Simulation summary

* gaseous AlH3(NH3), name: amminetrihydridoaluminium: ωB97M-V without VV10//ωB97X-D3(BJ) (remark: not checked against measurements) static electronic polarizability (α_xx + α_yy + α_zz)/3 6.78 Å³
* gaseous WF, name: tungsten monofluoride: ωB97M-V without VV10//ωB97X-D3(BJ) (remark: not checked against measurements) static electronic polarizability (α_xx + α_yy + α_zz)/3 8.25 Å³